compound & symmetry & theory & calculated band gap [eV] \\
\hline
ZnMnSe$_{2}$ & P-4m2 & MGGAC & 2.50 \\